Simulation summary

crystal, case, method, remark, combined contribution of all hafnium atoms to the net spin magnetisation [electrons], combined contribution of all lanthanum atoms to the net spin magnetisation [electrons], combined contribution of all oxygen atoms to the net spin magnetisation [electrons], combined contribution of all silicon atoms to the net spin magnetisation [electrons]
m-HfO2, "lanthanum-silicon pair (La_Hf–Si_Hf), defect charge 0, electron spin 1/2, point symmetry ~C1", PBEsol on HSE06 geometries, "a lower, rearranged state exists", -0.01, 0.01, 1.00, 0.00